compound	case	theory	remark	¹¹⁵In NMR quadrupolar coupling parameter C_Q [MHz]	EFG asymmetry parameter η
low-density amorphous InGaZnO4 (5.24 g/cm³)	In atom (neighbours O at 2.04, 2.17, 2.20 and 2.42 Å; H at 1.79 Å; nearest metal Zn at 3.03 Å; 1.79 Å from the defect) at interstitial H (charge -1; as H on metal; nearest metals In at 1.8 Å, In at 2.8 Å, Ga at 3.0 Å, Zn at 3.2 Å and In at 3.3 Å)	DFT-r2SCAN	such values missed their lab check, which had only other elements; a learned potential made the glass; usually not the lowest form at this charge; includes a lasting rearrangement of the glass	-441	0.26